Simulation summary

GeSb₂Se₄ (I4̄m2) was studied in PBE, where its density equals 5.614 g cm⁻³, its mean distance to the closest neighbouring atom equals 2.839 Å, its lattice parameter along the a axis equals 5.741 Å, its c-axis lattice parameter equals 11.34 Å and its average Se-site bond length (first coordination sphere) equals 2.862 Å.
Within r²SCAN, Tl₂BiAsSnS₆ (P3) is found to have a density of 5.576 g cm⁻³, a mean distance to the closest neighbouring atom of 2.555 Å, a lattice parameter along the a axis of 6.817 Å, a c-axis lattice parameter of 7.428 Å and a ⟨d⟩ from the Tl site to its 11 NNs of 3.591 Å.
Within PBEsol, ScGa₅N₆ (R3) is found to have a density of 5.594 g cm⁻³, a mean distance to the closest neighbouring atom of 1.957 Å, a lattice parameter along the a axis of 5.615 Å, a c-axis lattice parameter of 15.57 Å and a ⟨d⟩ from the Sc site to its 4 NNs of 2.066 Å.
Experiment gives ZrTe2 (P-3m1) a density of 6.38 g/cm³ and a = 3.95, c = 6.63 Å (octahedral coordination). Within rVV10, 1T-zirconium ditelluride is found to have a density of 6.116 g cm⁻³, a mean distance to the closest neighbouring atom of 2.937 Å, a lattice parameter along the a axis of 4.015 Å, a c-axis lattice parameter of 6.736 Å and a ⟨d⟩ from the Zr site to its 6 NNs of 2.937 Å.
Within PBE, WMgCd₂O₆ (I4/m) is found to have a density of 7.343 g cm⁻³, a mean distance to the closest neighbouring atom of 2.027 Å, a lattice parameter along the a axis of 5.567 Å, a c-axis lattice parameter of 7.720 Å and a ⟨d⟩ from the Cd site to its 12 NNs of 2.787 Å.
Within PBE+D3(BJ), La2Si3O9 (P63/m) is found to have a density of 4.134 g cm⁻³, a mean distance to the closest neighbouring atom of 1.738 Å, a lattice parameter along the a axis of 6.788 Å, a c-axis lattice parameter of 10.19 Å and a ⟨d⟩ from the La site to its 3 NNs of 2.381 Å.
Within PBEsol, Zn₂AuCuGe₂ (R3m) is found to have a density of 8.742 g cm⁻³, a mean distance to the closest neighbouring atom of 2.481 Å, a lattice parameter along the a axis of 4.136 Å, a c-axis lattice parameter of 20.64 Å and a ⟨d⟩ from the Cu site to its 8 NNs of 2.488 Å.
In the lab, ZrSiO4 (zircon, I41/amd) shows a density of 4.56 g/cm³ (theoretical density). Within PBEsol, zirconium silicate (P4/mmm) is found to have a density of 5.361 g cm⁻³, a mean distance to the closest neighbouring atom of 2.061 Å, a lattice parameter along the a axis of 3.408 Å, a c-axis lattice parameter of 4.890 Å and a ⟨d⟩ from the Si site to its 8 NNs of 2.043 Å.